DFT results

At the LDA level, calcium replacing magnesium (CaMg) (13-fold site) in anticotunnite Mg2Si (sublattice concentration 1/32) (remark: doubtful: it includes the strain energy of another functional's geometry) shows a substitution energy E_sub of -1.2 eV.
According to HSE06, the Ba2YS3 (010) surface (space group C2/m, monoclinic) (18.9 Å thick film) (remark: doubtful: it includes the strain energy of another functional's geometry) has a γ_surf of 0.9 J/m2.
At the r2SCAN level, BaMgPb (space group P4/nmm) shows a mean atomic volume of 34 Å^3/atom.
At the LDA level, a neutral tellurium-on-zinc antisite (TeZn) (next to 1 Se and 3 Te) in Zn2SeTe (space group R3m, rhombohedral) (28 atoms per supercell, pure elements as reference) (remark: doubtful: it includes the strain energy of another functional's geometry) shows a ΔEf of 2.5 eV.
At the r2SCAN level, Ti4InSiC2 (space group P-6m2, hexagonal) shows an average DOS within approximately ±0.4 eV of the Fermi level of 0.375 states/eV per atom.
According to vdW-DF2, La4CuPdSn8 (space group Cm, monoclinic) has a calculated E_gap of 0.0 eV.
According to SOGGA, phosphorus replacing selenium (PSe) (3-fold site) in a sheet of PtTa2S2Se4 (25% P doping) has an average DOS within approximately ±0.4 eV of the Fermi level of 0.361 states/eV per atom.
At the HSE06 level, sodium replacing yttrium (NaY) in AlB2-type YB2 (sublattice concentration 1/8) (remark: doubtful: it includes the strain energy of another functional's geometry) shows a substitution energy E_sub of 3.2 eV.
According to HISS, a film, in (10-10) orientation, of Y3Rh2Au3 (film thickness ~12 Å, plane indexed on the ordered lattice, Ru replacing the outermost Rh atoms) has a calculated E_gap of 0.0 eV.
At the PBEsol+D3(BJ) level, magnesium replacing gallium (MgGa) (site 3 of 3) in Ga5AlP6 (space group P-4m2, tetragonal) (sublattice concentration 1/20) shows a calculated largest spacing between adjacent energy levels near the Fermi level of 1.396 eV and a calculated ε(lowest unoccupied) − ε(highest occupied) of 0.000 eV.
According to HSE06+D3(BJ), vanadium replacing tungsten (site 2 of 2) in WMoS3Se (space group P-6m2, hexagonal) (sublattice concentration 1/6) has a calculated largest spacing between adjacent energy levels near the Fermi level of 0.317 eV and a calculated ε(lowest unoccupied) − ε(highest occupied) of 0.000 eV.
According to HSE06, a neutral Te vacancy (next to 3 Ag and 3 Sb) in AgSbTe2 (space group P-3m1) (36-atom cell) has an average DOS within approximately ±0.4 eV of the Fermi level of 0.310 states/eV per atom.